Compound  Space group  Case  Theory  Result
SnGe₂SiTe₈  No. 81  -  HSE06 hybrid DFT  calculated band gap 0.71 eV
Ba₃SiS  No. 74  -  MACE-MPA-0+D3(BJ) (machine-learned potential)  shear modulus (Hill average) 8.23 GPa; Young's modulus (Hill average) 22.72 GPa; Poisson's ratio (Hill average) 0.380; longitudinal speed of sound in a polycrystal 3.264 km/s; transverse speed of sound in a polycrystal 1.435 km/s; elastic Debye temperature 141.9 K
CrCu5  Cmmm  -  PBEsol+DMFT  largest lasting moment of a d shell in the paramagnet 4.015 μB; largest instantaneous moment of a d shell 4.144 μB
In4AlPAs4  Cm  -  r2SCAN meta-GGA  formation energy -0.43 eV per atom
La7O5F11  C2  -  HSE06 hybrid DFT  calculated band gap 6.79 eV
Tl₂RhCl₂Br₄  No. 12  -  PBEsol+DMFT  largest lasting moment of a d shell in the paramagnet 0.194 μB; largest instantaneous moment of a d shell 1.249 μB; mass enhancement of the quasiparticles 1.091
CoMo2Si2  C2/m  -  GGA-PBEsol  volume 13.0 Å³ per atom
CsRbAg₂SSe  No. 38  -  HSE06 hybrid DFT  volume 38.2 Å³ per atom
CoCuAs  No. 129  -  r2SCAN+SOC  density of states within about 0.2 eV of the Fermi level 0.577 states/eV per atom; largest spin moment on one atom 0.642 μB; largest orbital moment on one atom, in size 0.007 μB
Cr₂Rh₅Pt  No. 139  -  GGA-PBEsol  density of states within about 0.2 eV of the Fermi level 0.931 states/eV per atom; spin polarisation near the Fermi level 43.30 %; largest spin moment on one atom 1.882 μB; magnetocrystalline anisotropy (positive for an easy axis) 0.135 meV/atom; magnetocrystalline anisotropy per volume (positive for an easy axis) 1.629 MJ/m³
P₂S₂Se  No. 166  -  PET-OMat-S+D3(BJ) (machine-learned potential)  elastic constant C11 20.72 GPa; elastic constant C12 97.18 GPa; elastic constant C13 18.88 GPa; elastic constant C33 36.44 GPa; elastic constant C44 10.49 GPa
TlAlPAs  No. 25  on the lattice of InAlPAs  HSE06 hybrid DFT  calculated band gap 0.89 eV